Calculated properties

We ran GGA-PBEsol on ordered In₀.₅Al₀.₅Sb (P4̄m2, no. 115) (3 GPa) and found that its calculated VBM–CBM gap is 0.78 eV.
We ran evGW@r²SCAN on Cs₂KI₃ (P3̄m1, no. 164) and found that its calculated VBM–CBM gap is 6.92 eV.